PdRhZn₂ (space group Fm3̄m)
functional: r2SCAN
ε2^inter(3 eV): 11
ε2^inter(5 eV): 4.8

BaCuSi (space group P2₁3)
functional: r2SCAN
perceptual lightness L*: 76
CIE 1976 a* coordinate: -3
b*: -2
CIELAB chroma C*: 4

Cu₄P₅Y₂ (space group I4/mmm)
functional: r2SCAN
worst-axis ρ0λ: 159 ×10⁻¹⁶ Ω m²

Sr5SeS4 (space group C2/m)
functional: r2SCAN+rVV10
second-order elastic constant C44: 31.2 GPa
second-order elastic constant C55: 38.1 GPa
second-order elastic constant C66: 47.8 GPa
second-order elastic constant C15: -4.7 GPa
second-order elastic constant C25: -10.1 GPa
second-order elastic constant C35: 14.6 GPa

Ba₄O₉Ta₂ (space group C2/c)
functional: r2SCAN with spin–orbit coupling
SOC-induced valence-band spin splitting: 0.00 meV
k-linear spin-splitting coefficient of the valence band: 0.00 eV Å
spin-orbit-induced spin splitting in the conduction band: 0.00 meV
conduction-band spin-splitting constant α: 0.00 eV Å

C₇H₁₄Br₂O₃ (space group Pmn2₁)
functional: r2SCAN+rVV10
electron mass parallel to the a-axis: 0.96 m0
c-axis electron effective mass: 1.6 m0

C₂Hf₄SbSi (space group P6̄m2)
functional: r2SCAN
free-carrier plasma frequency: 4.90 eV
root-mean-square Fermi velocity: 5.95 ×10⁵ m/s
ρ0 × λ: 12.6 ×10⁻¹⁶ Ω m²
ħω_p,min: 3.55 eV
Drude plasma energy (maximum over directions): 5.45 eV
ρλ product along the best axis: 10.6 ×10⁻¹⁶ Ω m²

Al₄Co₂Sc₅ (space group Pbam)
functional: r2SCAN
occupation n_3d per Sc atom: 1.9
DOS-weighted average of E − EF over occupied Sc 3d states: -1.67 eV
occupation n_3d per Co atom: 7.9
DOS-weighted average of E − EF over occupied Co 3d states: -1.64 eV
occupation n_3p per Al atom: 2.5
DOS-weighted average of E − EF over occupied Al 3p states: -2.36 eV

Ir₃La₂RuSi₄ (space group P4̄m2)
functional: r2SCAN
second-order elastic constant C11: 310 GPa
second-order elastic constant C12: 123 GPa
second-order elastic constant C13: 85.9 GPa
second-order elastic constant C33: 192 GPa
second-order elastic constant C44: 110 GPa
second-order elastic constant C66: 140 GPa

Se₃Sn₂Te (space group Pm)
functional: HSE06
computed direct gap Eg^dir: 0.59 eV
computed Eg^SOC: 0.35 eV
computed SOC-corrected minimum direct gap: 0.51 eV

Au₅Ge₂La₄ (space group P2/m)
functional: r2SCAN
average atomic basin volume of lanthanum from Bader analysis: 22.2 Å^3
average atomic basin volume of gold from Bader analysis: 28.1 Å^3
average atomic basin volume of germanium from Bader analysis: 22.9 Å^3

Tb2Mn3Cu9P7 (space group P-6)
functional: r2SCAN
DOS-weighted average of E − EF over occupied P 3p states: -4.73 eV

La3Cu2Zn2As4 (space group P-3m1)
functional: r2SCAN
D(EF): 0.70 per eV per atom

C8H9N3O (space group P-1)
functional: r2SCAN+rVV10 shifted to the HSE06 gap
principal refractive index at 589 nm (axis close to the bc-plane normal): 1.55
refractive index n at 25° from [010] (λ = 589 nm): 1.83
589 nm refractive index for polarization 13° off the c-axis: 2.36

Ba₂CoH₆O₆ (space group P2₁/c)
functional: r2SCAN+U
band gap pressure coefficient: -17.6 meV/GPa
computed slope of Eg versus the natural logarithm of volume: 0.77 eV
computed hydrostatic deformation potential of the lowest direct gap (dE/d ln V): 0.62 eV
log-log slope of magnetic moment versus volume: 0.01
B: 43.6 GPa

RbSe₂V (space group Fddd)
functional: r2SCAN+rVV10
shortest V–Se distance: 2.38 Å
shortest Rb–Se distance: 3.58 Å

InRu₅Ti₄ (space group P4/mmm)
functional: r2SCAN
formation enthalpy: -0.7 eV atom⁻¹

AsBa₂Pd₃ (space group Pmm2)
functional: r2SCAN
ε2^inter(0.5 eV): 34
ε2^inter(0.75 eV): 19
ε2^inter(1 eV): 23
ε2^inter(1.25 eV): 15
ε2^inter(1.5 eV): 11
ε2^inter(2 eV): 11

CaIrO₆Sr₃ (space group R3̄c)
functional: r2SCAN
second-order elastic constant C11: 174 GPa
second-order elastic constant C12: 81.9 GPa
second-order elastic constant C13: 68.9 GPa
second-order elastic constant C33: 238 GPa
second-order elastic constant C44: 65.6 GPa
second-order elastic constant C14: 5.7 GPa

Co₃IrSc₂ (space group R3̄m)
functional: r2SCAN
mean Bader effective charge QB of Sc: 1.54 e
mean Bader effective charge QB of Co: -0.44 e
mean Bader effective charge QB of Ir: -1.77 e

CCu₂Y₆ (space group P2₁/c)
functional: r2SCAN
Y 4d projected DOS at the Fermi level (states/eV per Y atom): 1.21
Cu 3d projected DOS at the Fermi level (states/eV per Cu atom): 0.097
C 2p projected DOS at the Fermi level (states/eV per C atom): 0.21

Ba₆Tl₅ (space group Immm)
functional: r2SCAN
V/N: 42 Å^3/atom

Ca₃Ga₈Pd₃ (space group C2/m)
functional: r2SCAN
V/N: 18 Å^3/atom

O₇PuRb₁₂ (space group R3̄)
functional: r2SCAN+rVV10
shortest Pu–O distance: 2.09 Å
shortest Rb–O distance: 2.70 Å